Calculated properties

* Nb<sub>6</sub>Bi<sub>2</sub>O (space group P-4m2): r²SCAN+rVV10 calculated energy gap 0.0 eV
* TiNbTe<sub>3</sub> (space group Cm): r²SCAN+D4 volume 26 Å^3/atom
* zirconium nickel tin half-Heusler: r2SCAN r2SCAN phonon thermal conductivity in the a direction at 300 K from Boltzmann transport theory 17.89 W/m-K, component of the lattice thermal conductivity tensor along b at 300 K (DFT-r2SCAN, BTE) 17.89 W/m-K, r2SCAN BTE lattice thermal conductivity along c at 300 K 17.89 W/m-K, phonon mean free path at 50% cumulative lattice thermal conductivity at 300 K (BTE, r2SCAN) 47.3 nm, mean κ<sub>lat</sub> at 300 K with no phonon–isotope scattering (r2SCAN phonon BTE) 19.95 W/m-K, proportion of heat-carrying phonon scattering due to four-phonon interactions in an r2SCAN BTE calculation at 300 K 4.2 %; vs expt.: thermal conductivity = 17.2 W/(m K) (half-Heusler, 298 K, annealed one week), thermal conductivity = 8.8 W/(m K) (half-Heusler, 298 K)
* ScTi(BO<sub>3</sub>)<sub>2</sub> (space group P2<sub>1</sub>/c): HSE06 (remark: the magnetic order is undecided) net magnetization 0.1 Bohr magnetons per atom
* KY<sub>2</sub>S<sub>3</sub> (space group P-3m1): r2SCAN ΔE<sub>f</sub> -2.2 eV per atom
* GaAsHI (space group P3m1): HSE06 calculated energy gap 1.1 eV
* zincblende gallium nitride (space group F-43m): r2SCAN calculated energy gap 2.2 eV; vs expt.: band gap = 3.28 eV (zincblende)
* chromium(II,III) fluoride (Cr<sub>2</sub>F<sub>5</sub>) (space group C2/c): r²SCAN+U ΔE<sub>f</sub> -2.9 eV per atom